Computed values

pristine InP(110), N atom (bonded to P and 3 In of the surface) of reacted NF3 (split into N (on In and P), 2 × F (on P) and F (on In)), adsorbate coverage of 0.68 per nm² | r²SCAN on r²SCAN+rVV10 geometries (remark: other products may be lower) | Bader charge of N (ground state) -1.75 e | Bader charge of N (with the core hole, counting its charge) -1.46 e | adsorbate's gain of Bader electrons with the core hole (which overstates the charge transfer) 0.63
wurtzite GaN (P63mc), B on Ga's site next to Sn on Ga's site, charge +1 | r2SCAN | Bader charge of N (one atom 3.5 Å from the defect's centre) -1.59 e | Bader charge of Ga (mean over 4 atoms 4.1 Å from the defect's centre) 1.61 e | Bader charge of Ga (one atom 4.6 Å from the defect's centre) 1.61 e